crystal  case  theory  remark  d(B–O) of the reacting pair at the TS [angstrom]  d(Mo–N) of the reacting pair at the TS [angstrom]  d(B–N) of the reacting pair at the TS [angstrom]
a-Si₃N₄ slab terminated by NH₂ (4.3 nm⁻²) and NH (4.3 nm⁻²)  reaction N-[C6H12BO2]* + MoO2Cl2 → N-MoOCl2(O[C6H12BO2])* at a full inhibitor layer of pinacolborane (bound by HBpin + H* → BC6H12O2* + H2; 1.7 per nm²), 1.16 nm² periodic slab model  r2SCAN+rVV10  one patch of a glass that a learned potential made; the slab has a lower form  1.45  2.08  2.10